Computed values

Compound	Symmetry	System	Functional	Remark	Result
AgGa3As2Se2	P-4m2	O on As's site	r2SCAN with HSE06 band edges	-	ZPL (h⁺ capture at q = 0) 0.71 eV; relaxation energy for hole capture in charge state 0 0.12 eV; average phonon energy ⟨ħω⟩ for hole trapping at a defect of charge 0 25 meV; Huang–Rhys factor S (lower bound, hole capture, q = 0) 4.8; classical barrier ΔEb for non-radiative hole capture in the 0 charge state 0.73 eV; photoluminescence peak energy for radiative recombination of a valence-band hole with the defect in charge state 0 0.59 eV
ordered AlSb0.5As0.5	P-4m2, #115	O-for-As substitution (O_As)	r2SCAN+rVV10 with HSE06 band edges	further charges may be stable	ZPL of the conduction-band-to-defect transition (initial charge state 0) 0.73 eV; relaxation energy E_rel (electron capture, initial charge 0) 0.66 eV; average vibrational quantum for electron capture by a centre of charge 0 17 meV; Huang–Rhys factor S (lower bound, electron capture, q = 0) 38.8; configuration-coordinate crossing-point barrier for electron capture by the 0 charge state 0.00 eV
BaZn2(AsO4)2	P21/c	Li on Zn's site, site 4e at 0.43 0.08 0.72	r2SCAN with HSE06 band edges	further charges may be stable	ZPL of the conduction-band-to-defect transition (initial charge state 0) 3.36 eV; relaxation energy E_rel (electron capture, initial charge 0) 1.33 eV; average vibrational quantum for electron capture by a centre of charge 0 61 meV; Huang–Rhys factor S (lower bound, electron capture, q = 0) 21.6; configuration-coordinate crossing-point barrier for electron capture by the 0 charge state 0.78 eV; luminescence band maximum for radiative capture of an electron by the defect with charge 0 2.04 eV
CaB4S7	Pmn2_1, #31	B antisite on the S site (B_S), crystallographic site 4b, atomic coordinates (0.24, 0.84, 0.51)	r2SCAN with HSE06 band edges	further charges may be stable	ZPL of the conduction-band-to-defect transition (initial charge state +1) 2.44 eV; relaxation energy E_rel (electron capture, initial charge +1) 1.36 eV; average vibrational quantum for electron capture by a centre of charge +1 29 meV; Huang–Rhys factor S (lower bound, electron capture, q = +1) 47.5; configuration-coordinate crossing-point barrier for electron capture by the +1 charge state 0.21 eV; luminescence band maximum for radiative capture of an electron by the defect with charge +1 1.07 eV
zinc-blende GaAs	F-43m	Bi on Ga's site	DD-RSH-CAM	further charges may be stable	ZPL (h⁺ capture at q = 0) 0.91 eV; relaxation energy for hole capture in charge state 0 0.18 eV; average phonon energy ⟨ħω⟩ for hole trapping at a defect of charge 0 24 meV; Huang–Rhys factor S (lower bound, hole capture, q = 0) 7.3; classical barrier ΔEb for non-radiative hole capture in the 0 charge state 0.76 eV; photoluminescence peak energy for radiative recombination of a valence-band hole with the defect in charge state 0 0.74 eV
BaAs2	Pc, #7	S-for-As substitution (S_As), site 2a: 0.72 0.15 0.25	r2SCAN+rVV10 with HSE06 band edges	further charges may be stable	ZPL (h⁺ capture at q = -1) 0.55 eV; relaxation energy for hole capture in charge state -1 0.23 eV; average phonon energy ⟨ħω⟩ for hole trapping at a defect of charge -1 16 meV; classical barrier ΔEb for non-radiative hole capture in the -1 charge state 0.12 eV; photoluminescence peak energy for radiative recombination of a valence-band hole with the defect in charge state -1 0.33 eV; photoluminescence linewidth at 300 K for recombination of a valence-band hole with the defect in charge state -1 0.26 eV
ordered CdTe0.75Se0.25	R3m, #160	Te antisite on the Cd site (Te_Cd), site 3a: 0 0 0.74	r2SCAN+rVV10 with HSE06 band edges	-	ZPL of the conduction-band-to-defect transition (initial charge state +1) 0.83 eV; relaxation energy E_rel (electron capture, initial charge +1) 0.48 eV; average vibrational quantum for electron capture by a centre of charge +1 14 meV; Huang–Rhys factor S (lower bound, electron capture, q = +1) 35.3; configuration-coordinate crossing-point barrier for electron capture by the +1 charge state 0.06 eV
ordered inverse spinel zinc orthotitanate	-	native Zn interstitial (Zn_i)	r2SCAN with HSE06 band edges	further charges may be stable	ZPL (h⁺ capture at q = +1) 3.45 eV; relaxation energy for hole capture in charge state +1 0.77 eV; average phonon energy ⟨ħω⟩ for hole trapping at a defect of charge +1 69 meV; Huang–Rhys factor S (lower bound, hole capture, q = +1) 11.2; classical barrier ΔEb for non-radiative hole capture in the +1 charge state 2.31 eV; photoluminescence peak energy for radiative recombination of a valence-band hole with the defect in charge state +1 2.67 eV
CH10AlFN2O6P2	Cmcm, #63	vacancy on the O sublattice (V_O), Wyckoff site 16h, x = 0.08, y = 0.16, z = 0.57	r2SCAN+rVV10 with HSE06 band edges	further charges may be stable	ZPL of the conduction-band-to-defect transition (initial charge state +1) 4.58 eV; relaxation energy E_rel (electron capture, initial charge +1) 1.73 eV; average vibrational quantum for electron capture by a centre of charge +1 92 meV; configuration-coordinate crossing-point barrier for electron capture by the +1 charge state 1.17 eV; luminescence band maximum for radiative capture of an electron by the defect with charge +1 2.85 eV; PL FWHM (300 K, electron capture, initial charge +1) 0.97 eV
BaAgP3O9	P212121	N on O's site, site 4a at 0.08 0.4 0.77	r2SCAN with HSE06 band edges	further charges may be stable	ZPL of the conduction-band-to-defect transition (initial charge state 0) 3.07 eV; relaxation energy E_rel (electron capture, initial charge 0) 1.33 eV; average vibrational quantum for electron capture by a centre of charge 0 68 meV; configuration-coordinate crossing-point barrier for electron capture by the 0 charge state 0.57 eV; luminescence band maximum for radiative capture of an electron by the defect with charge 0 1.74 eV; PL FWHM (300 K, electron capture, initial charge 0) 0.76 eV
ferroelectric lithium tantalate	-	W-for-Ta substitution (W_Ta)	HSE06 hybrid DFT	-	ZPL (h⁺ capture at q = 0) 4.04 eV; relaxation energy for hole capture in charge state 0 1.07 eV; average phonon energy ⟨ħω⟩ for hole trapping at a defect of charge 0 91 meV; Huang–Rhys factor S (lower bound, hole capture, q = 0) 11.8; classical barrier ΔEb for non-radiative hole capture in the 0 charge state 2.07 eV; photoluminescence peak energy for radiative recombination of a valence-band hole with the defect in charge state 0 2.98 eV
lead sesquioxide	R-3, #148	vacancy on the O sublattice (V_O)	r2SCAN+rVV10 with HSE06 band edges	further charges may be stable	ZPL of the conduction-band-to-defect transition (initial charge state +2) 1.27 eV; relaxation energy E_rel (electron capture, initial charge +2) 0.77 eV; average vibrational quantum for electron capture by a centre of charge +2 31 meV; configuration-coordinate crossing-point barrier for electron capture by the +2 charge state 0.08 eV
Lu3B5O12	Pmna	O vacancy, site 4h at 0 0.24 0.07	r2SCAN with HSE06 band edges	further charges may be stable	ZPL (h⁺ capture at q = 0) 4.18 eV; relaxation energy for hole capture in charge state 0 1.58 eV; average phonon energy ⟨ħω⟩ for hole trapping at a defect of charge 0 87 meV; Huang–Rhys factor S (lower bound, hole capture, q = 0) 18.0; classical barrier ΔEb for non-radiative hole capture in the 0 charge state 1.07 eV; photoluminescence peak energy for radiative recombination of a valence-band hole with the defect in charge state 0 2.60 eV
rhombohedral yttrium oxyfluoride	-	Ru at an interstitial site (Ru_i)	r2SCAN with HSE06 band edges	-	ZPL (h⁺ capture at q = +1) 3.95 eV; relaxation energy for hole capture in charge state +1 1.48 eV; average phonon energy ⟨ħω⟩ for hole trapping at a defect of charge +1 54 meV; Huang–Rhys factor S (lower bound, hole capture, q = +1) 27.5; classical barrier ΔEb for non-radiative hole capture in the +1 charge state 1.03 eV; photoluminescence peak energy for radiative recombination of a valence-band hole with the defect in charge state +1 2.47 eV
Zn2MoO4(TeO3)	P21	N on O's site, site 2a at 0.5 0.11 0.73	r2SCAN with HSE06 band edges	-	ZPL of the conduction-band-to-defect transition (initial charge state 0) 3.11 eV; relaxation energy E_rel (electron capture, initial charge 0) 0.95 eV; average vibrational quantum for electron capture by a centre of charge 0 75 meV; Huang–Rhys factor S (lower bound, electron capture, q = 0) 12.6; configuration-coordinate crossing-point barrier for electron capture by the 0 charge state 1.24 eV; luminescence band maximum for radiative capture of an electron by the defect with charge 0 2.16 eV
Pb2(SO4)F2	C2/c	Tl on Pb's site	r2SCAN with HSE06 band edges	-	ZPL of the conduction-band-to-defect transition (initial charge state 0) 4.17 eV; relaxation energy E_rel (electron capture, initial charge 0) 1.45 eV; average vibrational quantum for electron capture by a centre of charge 0 50 meV; Huang–Rhys factor S (lower bound, electron capture, q = 0) 29.1; configuration-coordinate crossing-point barrier for electron capture by the 0 charge state 1.28 eV; luminescence band maximum for radiative capture of an electron by the defect with charge 0 2.72 eV